Simulation summary

Crystal  Case  Functional  Remark  Cl–O(surf) bond length [Å]  Height relative to the topmost heavy atom of the surface before adsorption [Å]
bare monoclinic HfO2(-111)  Cl atom (bonded to O of the surface) of reacted Cl2 (split into Cl (on O) and Cl (on Hf)), coverage 0.76 per nm²  r2SCAN+rVV10  other products may be lower  1.68  1.2